Calculated properties

rev-vdW-DF2 run on reaction Rh(EtCp)(cod)* + O* → Rh(EtCp)* + cyclo[CH(O)CH2CH2CHCHCH2CH2CH]* on Rh(211) precovered with 7.9 O per nm², 1.78 nm² cell, cod: 1,5-cyclooctadiene (remark: this method missed its lab check on clean surfaces' barriers; the layer rearranges into a higher form than its reference, and a lower one may exist; the barrier may be too high, as the path starts above the reactants' lowest state; only an estimate, as no saddle converged) finished: E_a relative to separately adsorbed reactants = 2.22 eV
rev-vdW-DF2 run on reaction Ir(EtCp)(chd)* + O* → Ir(EtCp)* + cyclo[CH(O)CHCH2CH2CHCH]* on Ir(211) precovered with 7.7 O per nm², 1.82 nm² cell, chd: 1,3-cyclohexadiene (remark: this method missed its lab check on clean surfaces' barriers; an adsorbate's ring lies on the surface, and has nearly left its metal; the barrier may be too high, as the path starts above the reactants' lowest state; the path may rise further; only an estimate, as no saddle converged; further bonds break past the saddle) finished: E_a relative to separately adsorbed reactants = 3.01 eV